Calculations on the reaction O-H* + SiH3(NiPr2) → O-SiH3* + HNiPr2 (first ligand exchange) on dried amorphous SiO2, with strained, exposed Si and 1.4 free OH per nm² (1.45 nm² cell) with transition-state theory on HSE06-D3(BJ)//r2SCAN+rVV10 (remark: r2SCAN+rVV10 missed its lab check on barriers; a more strongly bound state lies off this path; may bind too strongly, as part of the slab is held; one patch of a glass that a learned potential made; the gas binds more strongly elsewhere, from where a barrier would be higher) yield a log10 of the first-order rate constant in s⁻¹ for barrier crossing from the adsorbed state at 100 °C of 8.0, a log10 of the first-order rate constant in s⁻¹ for barrier crossing from the adsorbed state at 200 °C of 8.8, a log10 of the first-order rate constant in s⁻¹ for barrier crossing from the adsorbed state at 300 °C of 9.4 and a log10 of the first-order rate constant in s⁻¹ for barrier crossing from the adsorbed state at 400 °C of 9.8.
With transition-state theory on HSE06-D3(BJ)//r2SCAN+rVV10 with a ωB97M-V cluster correction, we obtain for the reaction N-H* + AlBr3 → N-AlBr2* + HBr (first ligand exchange) on β-Si3N4(0001) surface with 6.0 NH2/nm² and 6.0 NH/nm² (simulation cell of area 1.50 nm²) (remark: r2SCAN+rVV10 missed its lab check on barriers; a higher saddle may lie on the way; the products lie above the transition state; the saddle may be that of another motion) a log10 of the first-order rate constant in s⁻¹ for barrier crossing from the adsorbed state at 100 °C of -3.8, a log10 of the first-order rate constant in s⁻¹ for barrier crossing from the adsorbed state at 200 °C of -0.1, a log10 of the first-order rate constant in s⁻¹ for barrier crossing from the adsorbed state at 300 °C of 2.3 and a log10 of the first-order rate constant in s⁻¹ for barrier crossing from the adsorbed state at 400 °C of 4.0.
Calculations on the reaction PHC(CH3)3* → PC(CH3)3* + H* (decomposition of an adsorbed fragment; the group's H moves to a surface Ge atom that is three or more bonds from its site, and its P atom bonds to a surface Si atom that is two bonds from its site) at the two atoms of one dimer (Si-PHC(CH3)3 and Si-H) on otherwise clean Si0.5Ge0.5(001)-(2×1) coherently strained to Si (−2.0% strain) (surface supercell of 2.36 nm²) with transition-state theory on RPBE//r2SCAN+rVV10 (remark: r2SCAN+rVV10 missed its lab check on barriers; may be too high, as neighbouring dimers tilt alike at a saddle; one random arrangement of the alloy) yield a common logarithm of the reaction rate constant over the barrier (s⁻¹) at T = 400 °C of 7.9, a common logarithm of the reaction rate constant over the barrier (s⁻¹) at T = 600 °C of 9.0, a common logarithm of the reaction rate constant over the barrier (s⁻¹) at T = 800 °C of 9.7 and a common logarithm of the reaction rate constant over the barrier (s⁻¹) at T = 1000 °C of 10.3.